According to r2SCAN, Ti2AlGe2 [Pmmn] has a volume of 15.8 Å³ per atom.